{"compound": "TaHfSe₂Te₂", "space_group": "C2/m", "system": "atomically thin sheet, 2 ML", "method": "HISS", "theoretical band gap [eV]": 0.0}
{"compound": "Mg₂GePbP₄", "space_group": "I-4", "method": "hybrid DFT (HSE06)", "theoretical band gap [eV]": 1.7}
{"compound": "InAuPd₂Sc₄", "space_group": "R-3m", "method": "r2SCAN+SOC", "theoretical band gap [eV]": 0.0}
{"compound": "Ag₂Cs₃Cl₃IBr", "space_group": "I-4m2", "method": "hybrid DFT (HSE06)", "theoretical band gap [eV]": 2.8}
{"compound": "NiSbO₂", "space_group": "C222₁", "method": "hybrid DFT (HSE06)", "theoretical band gap [eV]": 0.0}
{"compound": "Mn3N", "space_group": "P-6m2", "method": "DFT (PBEsol)", "theoretical band gap [eV]": 0.0}
{"compound": "SnMgCa₂BaSiO₈", "space_group": "P3", "method": "hybrid DFT (HSE06)", "theoretical band gap [eV]": 5.1}
{"compound": "Ag3CuAl2", "space_group": "P4mm", "system": "(110) surface, 8.6 Å film", "method": "HSEsol", "theoretical band gap [eV]": 0.0}
{"compound": "Heusler InCu₂Er", "method": "HISS", "theoretical band gap [eV]": 0.0}
{"compound": "ReMoS₃Te", "space_group": "Pm", "system": "atomically thin sheet, 1L", "method": "HSE06+D3(BJ)", "theoretical band gap [eV]": 0.0}
{"compound": "AgPt₆Ir", "space_group": "P4/mmm", "method": "HSE03", "theoretical band gap [eV]": 0.0}
{"compound": "PdPtTe₄", "system": "slab model of the (110) surface, with a thickness of about 12 Å, orientation given in the ordered crystal's own axes", "method": "hybrid DFT (HSE06)", "theoretical band gap [eV]": 0.0}